Computed values

Calculations on Mg<sub>3</sub>ZnO<sub>4</sub> (magnesium zinc oxide) in Cmmm with MACE-MPA-0 (machine-learned potential) yield a lowest optical phonon frequency at Γ (imaginary shown as negative) of 143.0 1/cm.
With DFT (PBEsol), we obtain for a sheet of H2ZnO2 a lowest optical phonon frequency at Γ (imaginary shown as negative) of 229.9 1/cm.
Calculations on As1 B1 In1 Sb1 in P3m1 with PET-OMat-S (machine-learned potential) yield a lowest optical phonon frequency at Γ (imaginary shown as negative) of 25.73 1/cm.
With PET-OMat-S (machine-learned potential), we obtain for Cd2Hg2S3Se in P3m1 (-2% biaxial strain in the (10-10) plane) a lowest optical phonon frequency at Γ (imaginary shown as negative) of 22.29 1/cm.
With SevenNet-0 (machine-learned potential), we obtain for a free-standing 2D crystal of ZrPtS<sub>4</sub> (zirconium platinum sulfide) a lowest optical phonon frequency at Γ (imaginary shown as negative) of 39.36 1/cm.
With WC, we obtain for Ru (-3.6% equibiaxial strain in (11-20)) a lowest optical phonon frequency at Γ (imaginary shown as negative) of 220.5 1/cm.
Calculations on GeS<sub>2</sub>-II with SevenNet-l3i5 (machine-learned potential) yield a lowest optical phonon frequency at Γ (imaginary shown as negative) of 76.57 1/cm.
With PBE+D3(BJ), we obtain for SnPtS4 in P2/m (-0.5% biaxial strain in the (100) plane) a lowest optical phonon frequency at Γ (imaginary shown as negative) of 100.8 1/cm.
Calculations on Cl3 Cs2 I3 Pb2 in Pmmm with PET-OMAD-S+D3(BJ) (machine-learned potential) yield a lowest optical phonon frequency at Γ (imaginary shown as negative) of -40.59 1/cm.
With DFT (PBEsol), we obtain for Nb<sub>2</sub>O<sub>5</sub> (niobium oxide) in Pmmn (uniaxial strain ∥ [001]: +2%, transverse dimensions constant) a lowest optical phonon frequency at Γ (imaginary shown as negative) of 40.65 1/cm.
Calculations on TiIrCoAl intermetallic in P4mm with SevenNet-0 (machine-learned potential) yield a lowest optical phonon frequency at Γ (imaginary shown as negative) of 122.0 1/cm.
With DFT (PBEsol), we obtain for gamma TiAl (external pressure of 3 GPa) a lowest optical phonon frequency at Γ (imaginary shown as negative) of 281.5 1/cm.